Simulation summary

Q: What does HSE06+D3(BJ) give for ordered VI0.25Br1.75 (P3m1, trigonal) (remark: not the ground state; doubtful: it includes the strain energy of another functional's geometry)?
A: The energy of mixing from VI2 and VBr2 in the P-3m1 structure is 7.088 meV/atom.